Simulation summary

* (102) Sc2RhGa surface (space group No. 123): r2SCAN+rVV10 γ_surf 1.6 J m⁻²